Calculated properties

## an O vacancy with added H near the interface of amorphous HfO2 on amorphous SiO2, 2.7 Å into the amorphous HfO2 from interface 1
hybrid DFT (HSE06) results
remark: one site in one model; the glass itself may hold the carrier; includes a wider rearrangement of the stack; this method missed its lab check
ε(+1/-1) − E_VBM, a-HfO2: 4.72 eV